Simulation summary

At the LDA level, CoPdSi (space group P-62m, hexagonal) (treated as non-magnetic) shows an electronic density of states near the Fermi level (within about 0.4 eV) of 0.828 states/eV per atom and an E − E(FM start) of 0.00 meV per Co atom.